{"compound": "Nb14RuPt", "space_group": "Cmmm", "system": "neutral Pt-on-Nb antisite (site 2 of 6), 32-atom supercell", "method": "r²SCAN-L", "density of states within about 0.4 eV of the Fermi level [states/eV per atom]": 0.859}
{"compound": "Ru2CoPtAl4", "space_group": "Cmmm", "system": "neutral Co vacancy, 32-atom supercell", "method": "BEEF-vdW", "density of states within about 0.4 eV of the Fermi level [states/eV per atom]": 0.460, "net spin moment of the cell [μB]": 0.001, "largest spin moment on one atom [μB]": 0.001}
{"compound": "Hf2WCr3", "space_group": "R-3m", "system": "neutral Cr vacancy, 24-atom supercell", "method": "r²SCAN+rVV10", "density of states within about 0.4 eV of the Fermi level [states/eV per atom]": 0.848}
{"compound": "cubic BaFeO3", "space_group": "Pm-3m", "system": "Ta substituting for Ba, 1 in 8", "method": "AM05", "density of states within about 0.4 eV of the Fermi level [states/eV per atom]": 0.318, "spin polarisation near the Fermi level [%]": -35.76, "largest spin moment on one atom [μB]": 2.975}
{"compound": "Ag6Cu3Al2In", "space_group": "C2/m", "method": "r²SCAN+D3(BJ)-ATM", "density of states within about 0.4 eV of the Fermi level [states/eV per atom]": 0.291}
{"compound": "Y4Ni3Bi8", "space_group": "P-4m2", "system": "neutral Bi-on-Ni antisite (site 3 of 3), 30-atom supercell", "method": "LDA", "remark": "doubtful", "density of states within about 0.4 eV of the Fermi level [states/eV per atom]": 0.516}
{"compound": "ZrVRh6", "space_group": "P4/mmm", "system": "neutral Rh-on-V antisite, 32-atom cell", "method": "HISS", "density of states within about 0.4 eV of the Fermi level [states/eV per atom]": 0.541}
{"compound": "Pt5S5Se3Te2", "space_group": "P3m1", "system": "I dopant on a Se site (site 1 of 3), site fraction 1/9", "method": "MS-PBEl", "density of states within about 0.4 eV of the Fermi level [states/eV per atom]": 0.305}
{"compound": "Cu3AlS4", "space_group": "I-42m", "system": "neutral Cu vacancy (site 2 of 2), 40-atom supercell", "method": "r2SCAN", "density of states within about 0.4 eV of the Fermi level [states/eV per atom]": 0.649}
{"compound": "Zr3AlS", "space_group": "Cmcm", "method": "HSE06", "density of states within about 0.4 eV of the Fermi level [states/eV per atom]": 0.494}
{"compound": "Ba3Dy2O5Cl2", "space_group": "Fmmm", "method": "PBEsol", "density of states within about 0.4 eV of the Fermi level [states/eV per atom]": 0.791, "spin polarisation near the Fermi level [%]": -100, "largest spin moment on one atom [μB]": 4.790}
{"compound": "Ti7PtC5", "space_group": "R-3m", "system": "middle pair", "method": "HSE03", "density of states within about 0.4 eV of the Fermi level [states/eV per atom]": 0.423}
{"compound": "HfRuGa5", "space_group": "P4/mmm", "method": "HSE06", "density of states within about 0.4 eV of the Fermi level [states/eV per atom]": 0.284}
{"compound": "Sc2HfP2", "space_group": "P4/mbm", "system": "Cl dopant on a P site, site fraction 1/16", "method": "TASK", "density of states within about 0.4 eV of the Fermi level [states/eV per atom]": 0.606}
{"compound": "ScPtZn", "space_group": "Cmcm", "system": "neutral Sc-on-Zn antisite, 36-atom supercell", "method": "MS-PBEl", "density of states within about 0.4 eV of the Fermi level [states/eV per atom]": 0.479}
{"compound": "NiGaSn", "space_group": "F-43m", "system": "In dopant on a Ga site, site fraction 1/8", "method": "LDA", "density of states within about 0.4 eV of the Fermi level [states/eV per atom]": 0.376}
{"compound": "Fe2Co3", "space_group": "P-6m2", "system": "Ru substituting for Fe (site 1 of 2), 25% Ru", "method": "PBEsol", "remark": "doubtful", "density of states within about 0.4 eV of the Fermi level [states/eV per atom]": 1.198, "spin polarisation near the Fermi level [%]": -18.55, "net spin moment of the cell [μB]": 5.376, "largest spin moment on one atom [μB]": 1.638}
{"compound": "Nb2VCN2", "space_group": "P3m1", "system": "S dopant on a C site (6-fold site), site fraction 1/8", "method": "GAM", "density of states within about 0.4 eV of the Fermi level [states/eV per atom]": 0.444}
{"compound": "Cu3SbS4", "space_group": "Pmn21", "system": "Zn substituting for Cu (site 1 of 2), 1 in 12", "method": "r2SCAN", "density of states within about 0.4 eV of the Fermi level [states/eV per atom]": 0.306}
{"compound": "Mg3Zr2Ga3", "space_group": "Pmmm", "system": "Ag dopant on a Mg site (site 1 of 3), site fraction 1/12", "method": "HSE06", "density of states within about 0.4 eV of the Fermi level [states/eV per atom]": 0.282}
{"compound": "ZrIrP", "space_group": "P31m", "system": "Fe dopant on an Ir site, site fraction 1/9", "method": "PBEsol", "density of states within about 0.4 eV of the Fermi level [states/eV per atom]": 0.539, "spin polarisation near the Fermi level [%]": 0.28, "net spin moment of the cell [μB]": 1.481, "largest spin moment on one atom [μB]": 1.032}
{"compound": "Ba3InSb2O9", "space_group": "P-3m1", "system": "Cs dopant on a Ba site (site 1 of 2), x_Cs = 11.1%", "method": "HISS", "density of states within about 0.4 eV of the Fermi level [states/eV per atom]": 0.034}
{"compound": "4H-silver", "system": "Mg substitutional (site 1 of 2), site fraction 1/48", "method": "HSE12s", "density of states within about 0.4 eV of the Fermi level [states/eV per atom]": 0.232}
{"compound": "copper aluminum diselenide (CuAlSe2)", "space_group": "R3m", "system": "Pb dopant on an Al site, site fraction 1/7", "method": "MS1", "density of states within about 0.4 eV of the Fermi level [states/eV per atom]": 0.167}
{"compound": "WC-type ruthenium monoboride", "method": "rev-vdW-DF2", "density of states within about 0.4 eV of the Fermi level [states/eV per atom]": 0.312}
{"compound": "Sc2TiSnN", "space_group": "P4/mmm", "system": "vanadium dopant on a Sc site, site fraction 1/12", "method": "PBEsol", "density of states within about 0.4 eV of the Fermi level [states/eV per atom]": 0.828, "net spin moment of the cell [μB]": 0.022, "largest spin moment on one atom [μB]": 0.952}
{"compound": "NiO2F", "space_group": "C2221", "system": "neutral O self-interstitial, 32-atom supercell", "method": "optPBE-vdW", "density of states within about 0.4 eV of the Fermi level [states/eV per atom]": 0.365, "spin polarisation near the Fermi level [%]": -2.46, "net spin moment of the cell [μB]": 6.802, "largest spin moment on one atom [μB]": 1.012}
{"compound": "Mg2Pd9In", "space_group": "P4/mmm", "method": "r²SCAN+D3(BJ)", "density of states within about 0.4 eV of the Fermi level [states/eV per atom]": 0.783}
{"compound": "Au7InSn2Sb2", "space_group": "Fmmm", "method": "MS-PBEl", "density of states within about 0.4 eV of the Fermi level [states/eV per atom]": 0.429}
{"compound": "Ba2P", "space_group": "Cmce", "method": "HSE12", "density of states within about 0.4 eV of the Fermi level [states/eV per atom]": 0.380}
{"compound": "Ti3Mo2Ni", "space_group": "P4/mmm", "system": "Ta dopant on a Mo site, site fraction 1/8", "method": "r2SCAN", "density of states within about 0.4 eV of the Fermi level [states/eV per atom]": 1.043}
{"compound": "L12 NbRu3", "method": "r2SCAN", "density of states within about 0.4 eV of the Fermi level [states/eV per atom]": 1.033}